PBEsol+DMFT gives Fe2Pt3Ni4 [C2/m] a calculated band gap of 0.00 eV.
PET-OMat-S (machine-learned potential) predicts that monoclinic B8 Co3 Fe5 [Cm] has a bulk modulus of 270 GPa.
r²SCAN gives a (111)-oriented cubic C1 Ga2 Ti6 surface [Fm-3m] (9.4 Å film) (remark: doubtful: it includes the strain energy of another functional's geometry) a surface energy of 1.83 J/m².
PBEsol+SOC gives P on the S site (site 2 of 5) in a sheet of S10 Sn4 Zr1 (1 in 20) a net spin moment of the cell of 1 μB, a largest spin moment on one atom of 0.298 μB and a largest orbital moment on one atom, in size of 0.001 μB.
HSE gives a (101)-oriented tetragonal In5 Sc1 Zr4 surface [P4/mmm] (9.3 Å film) a density of states within about 0.2 eV of the Fermi level of 0.468 states/eV per atom.
rev-vdW-DF2 predicts that Te on the Se site (site 1 of 3) in a sheet of ordered HfS0.5Se1.5 (1 in 18) has an ionization energy of 5.85 eV.
r²SCAN+SOC predicts that the (100) surface of CaIrGa3 [I4mm] (4.2 Å film) has a density of states within about 0.2 eV of the Fermi level of 0.596 states/eV per atom.
LDA predicts that a neutral I monovacancy (site 1 of 2) in triclinic Br2 I2 Pt1 [P-1] (30-atom cell) has a calculated gap between filled and empty levels of 0.000 eV.
r²SCAN+SOC gives a neutral Pt monovacancy (site 5 of 5) in monoclinic Ag1 Al7 Pt5 Ru2 [Cm] (45-atom cell, from the pure elements) (remark: doubtful: it includes the strain energy of another functional's geometry) a formation energy of 2.90 eV.
r²SCAN predicts that a (11-20)-oriented rhombohedral Co1 Si1 V1 surface [R-3m] (7.5 Å film) (remark: doubtful) has a surface energy of 1.98 J/m².
HSE predicts that orthorhombic Ir1 Mo1 Ru5 W1 [Amm2] has a density of states within about 0.4 eV of the Fermi level of 0.625 states/eV per atom.
HSE predicts that a (001)-oriented orthorhombic Cu1 Hf1 Si4 Zr1 surface [Cmcm] (3.7 Å film) has a density of states within about 0.2 eV of the Fermi level of 0.318 states/eV per atom.
LDA predicts that a (101)-oriented tetragonal Si1 Ta1 Ti1 surface [P4/nmm] (9.6 Å film) (remark: doubtful: it includes the strain energy of another functional's geometry) has a surface energy of 3.21 J/m².
r²SCAN predicts that Hf substituting for Al (site 2 of 2) in SrAl4O7 [C2/c] (1 in 8) has a substitution energy of 1.94 eV.
MACE-MPA-0 (machine-learned potential) predicts that tetragonal Ca1 Mg3 Sr2 [P4/mmm] (remark: without LO-TO splitting) has a highest zone-center phonon of 177 cm⁻¹.
r²SCAN+SOC predicts that tetragonal Ag1 Cu2 [I4/mmm] has a density of states within about 0.2 eV of the Fermi level of 0.277 states/eV per atom and a mean Fermi velocity of 10.80 10⁵ m/s.